Crystal & Symmetry & System & Method & Remark & Surface energy [J/m²] \\
\hline
In$_{3}$PAsSb & #44 & (100) surface plane, 8.6 Å film & PET-OMAD-S (machine-learned potential) & - & 0.5 \\
Al2Cu & C2/m & (001) surface, 4.5 Å film & r2SCAN+rVV10 & doubtful: it includes the strain energy of another functional's geometry & 1.1 \\
Zn$_{3}$S$_{2}$Se & #156 & (11$\bar{2}$0) surface plane, 5.8 Å film & GGA-PBE & doubtful: it includes the strain energy of another functional's geometry & 0.4 \\
GeSc$_{2}$SeTe$_{3}$ & #44 & (010) surface plane, 5.7 Å film & MACE-MPA-0 (machine-learned potential) & - & 0.2 \\
Pt3Au & Pm-3m & (111) surface, 9.3 Å film & EAM (force field) & - & 1.7 \\
AuIn$_{2}$Sn$_{2}$ & #12 & (001) surface plane, 19.1 Å film & GGA-PBEsol & doubtful: it includes the strain energy of another functional's geometry & 0.4 \\
Sn2SSe & R-3m & (11-20) surface, 6.3 Å film & GGA-PBEsol & doubtful: it includes the strain energy of another functional's geometry & 0.6 \\
HfTa$_{2}$Ge$_{2}$Si$_{4}$ & #21 & (001) surface plane, 13.4 Å film & GGA-PBEsol & - & 2.7 \\
B$_{2}$NP & #160 & (11$\bar{2}$0) surface plane, 4.3 Å film & GGA-PBE & doubtful: it includes the strain energy of another functional's geometry & 0.9 \\
Ta$_{6}$C$_{5}$Si & #12 & (100) surface plane, 14.6 Å film & r2SCAN+D3(BJ)-ATM & doubtful: it includes the strain energy of another functional's geometry & 3.5 \\
TaNbSe8 & P422 & (100) surface, 17.7 Å film & GGA-PBE & doubtful: it includes the strain energy of another functional's geometry & 0.0 \\
Ta$_{2}$NbC$_{3}$ & #71 & (010) surface plane, 9.0 Å film & r²SCAN & doubtful: it includes the strain energy of another functional's geometry & 1.6 \\
L21 VMn$_{2}$Si & - & (110) surface plane, 5.9 Å film & GGA-PBEsol & doubtful & 3.0 \\
Ti$_{3}$CN$_{2}$ & #164 & (10$\bar{1}$0) surface plane, 7.9 Å film & SevenNet-0 (machine-learned potential) & - & 2.8 \\
PtFe & #166 & (10$\bar{1}$0) surface plane, 4.7 Å film & GGA-PBE & - & 1.8 \\
Nb$_{2}$Mn & #164 & (0001) surface plane, 11.4 Å film & LDA & doubtful: it includes the strain energy of another functional's geometry & 2.7 \\
WGeSi & #107 & (110) surface plane, 4.6 Å film & rev-vdW-DF2 & doubtful: it includes the strain energy of another functional's geometry & 2.0 \\
demicheleite-(I) (BiSI) & - & (010) surface plane, 8.3 Å film & GGA-PBE & doubtful: it includes the strain energy of another functional's geometry & 0.3 \\
Hf$_{2}$TiN$_{3}$ & #71 & (001) surface plane, 14.0 Å film & CHGNet 0.3.0 (machine-learned potential) & - & 1.2 \\
L12 LuGa$_{3}$ & - & (111) surface plane, 4.8 Å film & WC & doubtful: it includes the strain energy of another functional's geometry & 1.1 \\
CuAu-type NaBi & - & (101) surface plane, 14.1 Å film & r2SCAN+rVV10 & doubtful: it includes the strain energy of another functional's geometry & 0.4 \\
SnSiO$_{4}$ & #65 & (010) surface plane, 9.7 Å film & GGA-PBEsol & - & 1.3 \\
RhPt & #166 & (11$\bar{2}$0) surface plane, 8.2 Å film & PET-MAD-S 1.6 (machine-learned potential) & - & 2.4 \\
SrCo$_{2}$As$_{2}$ & #139 & (101) surface plane, 7.4 Å film & GGA-PBE & - & 0.9 \\